Simulation summary

Calculations on a Ga atom (neighbours O at 1.82, 1.85, 1.88 and 1.88 Å; nearest metal Ga at 2.90 Å; 3.18 Å from the defect) at an O vacancy with one H 2.5 Å away (charge 0; as H on metal; the missing O was bonded to 3 Ga; the metals nearest to the vacant site are Ga at 1.8 Å, Ga at 1.8 Å, Ga at 2.5 Å, Ga at 3.1 Å and Ga at 3.4 Å) in amorphous Ga2O3 with HSE06 on r2SCAN geometries (remark: not checked against measurements; a learned potential made the glass; this method's Ga and In couplings were 30 to 70% too small in two measured radicals; the isotropic part lacks core polarization; this form is never the stable one in HSE06) yield an isotropic ⁶⁹Ga hyperfine interaction A_iso of 84.0 MHz, a ⁶⁹Ga hyperfine tensor principal component with the smallest absolute value of 80.0 MHz, a ⁶⁹Ga hyperfine tensor eigenvalue of second-largest magnitude of 81.0 MHz and a gallium-69 principal hyperfine parameter A of largest magnitude of 92.0 MHz.